First-principles data

Q: What does DFT (PBEsol) give for a Cu atom occupying a Ge lattice site (Cu_Ge) in spinel Ni₂GeO₄ (1/8 substitution)?
A: The computed energy gap between occupied and unoccupied states is 0.000 eV.

Q: What does AM05 give for the neutral Ti vacancy (V_Ti) (3-fold site) in Ti₈CN₄ in No. 166 (26-site supercell, all Δμ = 0 relative to the elemental phases) (remark: doubtful: it includes the strain energy of another functional's geometry)?
A: The defect formation energy is 3.20 eV.